Simulation summary

When Al-site Ga next to the Al vacancy in wurtzite aluminum nitride in #186 (charge 0, spin 3/2, about Cs symmetry, nucleus: N with 3 Al at 1.86 to 1.88 Å, with the most spin, mean of 2 alike) is calculated with HSE06, the a_iso(¹⁴N) is 10.5 MHz, the ¹⁴N dipolar HFCC A_dip (A∥ = A_iso + 2A_dip) is 10.8 MHz, the C_Q(¹⁴N) is 4.69 MHz, the EFG asymmetry parameter η is 0.03, the integrated spin magnetization in the atom's Voronoi volume is 0.706 electrons and the l = 0 projected spin population in the atom's PAW sphere is 0.020 electrons.